Ti_5 on bare Si(100)-p(2×2) with tilted (buckled) dimers, lowest-energy isomer identified, without surface reaction
functional: rev-vdW-DF2
remark: the same calculation in r2SCAN+rVV10 missed its lab check; an atom lies within the surface; the intact adatom is only metastable; a larger cell may hold a lower, longer shape; rests on an intact structure that is metastable against reacting with the surface; the flat form isn't level
island binding energy per atom with respect to well-separated adatoms (> 0 if bound): -0.09 eV

adsorbed Mg cluster of size n = 4 on Ag(111), lowest-energy isomer identified, without surface reaction
functional: DFT (PBEsol)
remark: the same calculation in r2SCAN+rVV10 missed its lab check
island binding energy per atom with respect to well-separated adatoms (> 0 if bound): 0.04 eV
detachment energy of one atom to an isolated adatom: 0.02 eV
E_f/atom, referenced to the bulk metal: 0.05 eV
per-atom atomisation energy of the adsorbed cluster into gas-phase atoms, leaving the clean slab: 1.67 eV
E_frag (2 + 2 atoms, fragments adsorbed): 0.30 eV

supported 2-atom Mg cluster on adsorbate-free C54-TiSi2(001), lowest-energy isomer identified, without surface reaction
functional: RPBE
remark: the same calculation in r2SCAN+rVV10 missed its lab check; rests on an intact structure that is metastable against reacting with the surface; the thin slab distorts; the surface is metastable, as it has a lower form
island binding energy per atom with respect to well-separated adatoms (> 0 if bound): 0.22 eV
detachment energy of one atom to an isolated adatom: 0.44 eV
E_f/atom, referenced to the bulk metal: 0.41 eV
per-atom atomisation energy of the adsorbed cluster into gas-phase atoms, leaving the clean slab: 0.92 eV

Nb2 cluster adsorbed on clean TiC(100), lowest-energy isomer identified, without surface reaction
functional: RPBE
remark: the same calculation in r2SCAN+rVV10 missed its lab check
island binding energy per atom with respect to well-separated adatoms (> 0 if bound): 0.44 eV
detachment energy of one atom to an isolated adatom: 0.89 eV
E_f/atom, referenced to the bulk metal: 1.67 eV
per-atom atomisation energy of the adsorbed cluster into gas-phase atoms, leaving the clean slab: 4.71 eV

a 5-atom Mn cluster on monolayer WS2, lowest form found, unreacted with the surface
functional: rev-vdW-DF2
remark: the same calculation in r2SCAN+rVV10 missed its lab check
island binding energy per atom with respect to well-separated adatoms (> 0 if bound): 1.10 eV
detachment energy of one atom to an isolated adatom: 1.67 eV

adsorbed Pt cluster of size n = 6 on Rh(111), lowest-energy isomer identified, without surface reaction
functional: DFT (PBEsol)
remark: the same calculation in r2SCAN+rVV10 missed its lab check; a larger cell may hold a lower, longer shape
island binding energy per atom with respect to well-separated adatoms (> 0 if bound): 0.73 eV
detachment energy of one atom to an isolated adatom: 1.30 eV
E_f/atom, referenced to the bulk metal: 0.46 eV
E_frag (4 + 2 atoms, fragments adsorbed): 1.94 eV
E_frag (3 + 3 atoms, fragments adsorbed): 1.59 eV

Bi5 cluster adsorbed on clean TaC(100), lowest-energy isomer identified, without surface reaction
functional: DFT (PBEsol)
remark: the same calculation in r2SCAN+rVV10 missed its lab check
island binding energy per atom with respect to well-separated adatoms (> 0 if bound): -0.14 eV
detachment energy of one atom to an isolated adatom: 0.18 eV
per-atom atomisation energy of the adsorbed cluster into gas-phase atoms, leaving the clean slab: 3.09 eV
E_frag (3 + 2 atoms, fragments adsorbed): 0.33 eV

a 2-atom Mg cluster on Cu(100), lowest form found, unreacted with the surface
functional: r²SCAN+rVV10
remark: this method missed its lab check
island binding energy per atom with respect to well-separated adatoms (> 0 if bound): 0.06 eV
detachment energy of one atom to an isolated adatom: 0.13 eV
E_f/atom, referenced to the bulk metal: -0.29 eV
per-atom atomisation energy of the adsorbed cluster into gas-phase atoms, leaving the clean slab: 2.11 eV

Sn_n (n = 2) on O-precovered Mo(110) (½ ML O in threefold hollows, 2×1 periodicity), lowest-energy isomer identified, without surface reaction
functional: RPBE
remark: the same calculation in r2SCAN+rVV10 missed its lab check
island binding energy per atom with respect to well-separated adatoms (> 0 if bound): -0.01 eV
detachment energy of one atom to an isolated adatom: -0.03 eV
per-atom atomisation energy of the adsorbed cluster into gas-phase atoms, leaving the clean slab: 2.79 eV

6-atom Mo cluster on hydroxylated monoclinic HfO2(-111), with 2.3 terminal OH and 2.3 bridging OH per nm², lowest-energy isomer identified, without surface reaction
functional: DFT (PBEsol)
remark: the same calculation in r2SCAN+rVV10 missed its lab check; the intact adatom is only metastable; rests on an intact structure that is metastable against reacting with the surface; a cluster reacted with the surface in this method; the flat form isn't level
island binding energy per atom with respect to well-separated adatoms (> 0 if bound): 2.70 eV
detachment energy of one atom to an isolated adatom: 3.88 eV

a 4-atom Ti cluster on monolayer MoSe2, lowest form found, unreacted with the surface
functional: HSE06+D3(BJ)//r²SCAN+rVV10
remark: the same calculation in r2SCAN+rVV10 missed its lab check; rests on an intact structure that is metastable against reacting with the surface
island binding energy per atom with respect to well-separated adatoms (> 0 if bound): 0.79 eV
per-atom atomisation energy of the adsorbed cluster into gas-phase atoms, leaving the clean slab: 2.82 eV
E_frag (2 + 2 atoms, fragments adsorbed): 1.78 eV

Mo_3 on clean hexagonal La2O3(0001), lowest-energy isomer identified, without surface reaction
functional: rev-vdW-DF2
remark: the same calculation in r2SCAN+rVV10 missed its lab check
island binding energy per atom with respect to well-separated adatoms (> 0 if bound): 2.61 eV
detachment energy of one atom to an isolated adatom: 3.41 eV
E_f/atom, referenced to the bulk metal: 2.98 eV
per-atom atomisation energy of the adsorbed cluster into gas-phase atoms, leaving the clean slab: 3.78 eV

a 2-atom Co cluster on bare wurtzite ZnO(10-10), lowest form found, unreacted with the surface
functional: HSE06+D3(BJ)//r²SCAN+rVV10
remark: the same calculation in r2SCAN+rVV10 missed its lab check; rests on an intact structure that is metastable against reacting with the surface
island binding energy per atom with respect to well-separated adatoms (> 0 if bound): 0.04 eV
detachment energy of one atom to an isolated adatom: 0.08 eV
per-atom atomisation energy of the adsorbed cluster into gas-phase atoms, leaving the clean slab: 2.06 eV

tungsten cluster (n = 2) on a graphene support, lowest-energy isomer identified, without surface reaction
functional: DFT (PBEsol)
remark: the same calculation in r2SCAN+rVV10 missed its lab check
island binding energy per atom with respect to well-separated adatoms (> 0 if bound): 2.32 eV
detachment energy of one atom to an isolated adatom: 4.63 eV
E_f/atom, referenced to the bulk metal: 5.80 eV
per-atom atomisation energy of the adsorbed cluster into gas-phase atoms, leaving the clean slab: 3.35 eV

a 5-atom Mn cluster on Ta(110), lowest form found, unreacted with the surface
functional: r²SCAN+rVV10
remark: this method missed its lab check; its magnetic state differs between methods
island binding energy per atom with respect to well-separated adatoms (> 0 if bound): 0.10 eV
detachment energy of one atom to an isolated adatom: 0.17 eV
per-atom atomisation energy of the adsorbed cluster into gas-phase atoms, leaving the clean slab: 3.55 eV
E_frag (3 + 2 atoms, fragments adsorbed): 0.26 eV

Ta2 cluster adsorbed on clean NiAl(110), lowest-energy isomer identified, without surface reaction
functional: r²SCAN+rVV10
remark: this method missed its lab check
island binding energy per atom with respect to well-separated adatoms (> 0 if bound): 0.40 eV
detachment energy of one atom to an isolated adatom: 0.79 eV
E_f/atom, referenced to the bulk metal: 2.61 eV
per-atom atomisation energy of the adsorbed cluster into gas-phase atoms, leaving the clean slab: 5.70 eV

Sn_6 cluster supported on a MoTe2 monolayer, lowest-energy isomer identified, without surface reaction
functional: HSE06+D3(BJ)//r²SCAN+rVV10
remark: the same calculation in r2SCAN+rVV10 missed its lab check
island binding energy per atom with respect to well-separated adatoms (> 0 if bound): 1.44 eV
per-atom atomisation energy of the adsorbed cluster into gas-phase atoms, leaving the clean slab: 2.88 eV
E_frag (4 + 2 atoms, fragments adsorbed): 1.92 eV

Pt_3 cluster supported on bare rutile TiO2(110), lowest-energy isomer identified, without surface reaction
functional: r²SCAN+rVV10
remark: this method missed its lab check; depends on the slab's thickness
island binding energy per atom with respect to well-separated adatoms (> 0 if bound): 1.33 eV
detachment energy of one atom to an isolated adatom: 2.26 eV
E_f/atom, referenced to the bulk metal: 2.21 eV
per-atom atomisation energy of the adsorbed cluster into gas-phase atoms, leaving the clean slab: 3.90 eV

adsorbed Fe cluster of size n = 4 on Pt(111), lowest-energy isomer identified, without surface reaction
functional: r²SCAN+rVV10
remark: this method missed its lab check; includes a change of the slab's own moment; the program warned about an electronic state
island binding energy per atom with respect to well-separated adatoms (> 0 if bound): -0.04 eV
detachment energy of one atom to an isolated adatom: -0.08 eV
E_f/atom, referenced to the bulk metal: 0.25 eV
per-atom atomisation energy of the adsorbed cluster into gas-phase atoms, leaving the clean slab: 4.64 eV
E_frag (2 + 2 atoms, fragments adsorbed): 0.09 eV

cluster of 3 Bi atoms on a 4H-SiC(0001) surface whose top-layer Si atoms are each terminated by a single H, lowest-energy isomer identified, without surface reaction
functional: DFT (PBEsol)
remark: the same calculation in r2SCAN+rVV10 missed its lab check; rests on an intact structure that is metastable against reacting with the surface
island binding energy per atom with respect to well-separated adatoms (> 0 if bound): 1.83 eV
detachment energy of one atom to an isolated adatom: 2.48 eV

Ag_n (n = 5) on O-precovered W(110) (½ ML O in threefold hollows, 2×1 periodicity), lowest-energy isomer identified, without surface reaction
functional: r²SCAN+rVV10
remark: this method missed its lab check; a larger cell may hold a lower, longer shape
island binding energy per atom with respect to well-separated adatoms (> 0 if bound): 0.00 eV
detachment energy of one atom to an isolated adatom: -0.07 eV
E_f/atom, referenced to the bulk metal: 0.66 eV
per-atom atomisation energy of the adsorbed cluster into gas-phase atoms, leaving the clean slab: 2.51 eV
E_frag (3 + 2 atoms, fragments adsorbed): -0.73 eV

a 4-atom Ti cluster on bare cubic TaN(100), distorted, lowest form found, unreacted with the surface
functional: DFT (PBEsol)
remark: the same calculation in r2SCAN+rVV10 missed its lab check; the intact adatom is only metastable; rests on an intact structure that is metastable against reacting with the surface; a soft, vacancy-free slab, unlike the real crystal
island binding energy per atom with respect to well-separated adatoms (> 0 if bound): 1.12 eV
detachment energy of one atom to an isolated adatom: 2.14 eV

a 4-atom Ta cluster on bare RuAl(110), lowest form found, unreacted with the surface
functional: DFT (PBEsol)
remark: the same calculation in r2SCAN+rVV10 missed its lab check
island binding energy per atom with respect to well-separated adatoms (> 0 if bound): -0.11 eV
detachment energy of one atom to an isolated adatom: 0.03 eV
E_f/atom, referenced to the bulk metal: 0.79 eV
per-atom atomisation energy of the adsorbed cluster into gas-phase atoms, leaving the clean slab: 8.15 eV
E_frag (2 + 2 atoms, fragments adsorbed): 0.71 eV

Zn_3 cluster supported on a MoS2 monolayer, lowest-energy isomer identified, without surface reaction
functional: rev-vdW-DF2
remark: the same calculation in r2SCAN+rVV10 missed its lab check
island binding energy per atom with respect to well-separated adatoms (> 0 if bound): 0.14 eV
detachment energy of one atom to an isolated adatom: 0.32 eV
E_f/atom, referenced to the bulk metal: 0.80 eV
per-atom atomisation energy of the adsorbed cluster into gas-phase atoms, leaving the clean slab: 0.30 eV